Calculated properties

BaPbTi₃O₈ (barium lead titanium oxide) (Cm) by DFT (PBEsol) (remark: doubtful: the cell and its end members may not have kept one structure) → mixing enthalpy with respect to C2/m Pb₂Ti₃O₈ and C2/m Ba₂Ti₃O₈ -9.842 meV atom⁻¹